First-principles data

At the r²SCAN+rVV10 level, HfSe₃ (hafnium selenide) (P2₁/m, No. 11) shows a magnetic moment of 0.0 μB/atom.
At the r²SCAN+rVV10 level, SnTe₅ (tin telluride) (C2, No. 5) shows a magnetic moment of 0.0 μB/atom.
At the r²SCAN level, Co5Ni3 (Cmmm) shows a magnetic moment of 1.4 μB/atom.
At the r²SCAN+rVV10 level, GaCdAsS (R3m, No. 160) shows a magnetic moment of 0.0 μB/atom.
At the r²SCAN level, GdMoB₄ (gadolinium molybdenum boride) (Pbam, No. 55) (remark: the magnetic order is undecided) shows a magnetic moment of 0.0 μB/atom.
According to HSE06, Lu₂MgS₄ (lutetium magnesium sulfide) (Pnma, No. 62) has a magnetic moment of 0.0 μB/atom.
At the r²SCAN level, MgIr6Al5 (Immm) shows a magnetic moment of 0.0 μB/atom.
At the r²SCAN+rVV10 level, CsGdSe₄ (cesium gadolinium selenide) (P4/nbm, No. 125) shows a magnetic moment of 0.0 μB/atom.
At the r²SCAN+D4 level, NO3Br (P212121) shows a magnetic moment of 0.0 μB/atom.
At the r²SCAN+rVV10 level, TiAg₂TeO₆ (R3, No. 146) shows a magnetic moment of 0.0 μB/atom.
At the r²SCAN+rVV10 level, Rb₃Ag₃As₂ (rubidium silver arsenide) (R-3m, No. 166) shows a magnetic moment of 0.0 μB/atom.
According to r²SCAN+rVV10, CsLaHgTe₃ (cesium lanthanum mercury telluride) (Cmcm, No. 63) has a magnetic moment of 0.0 μB/atom.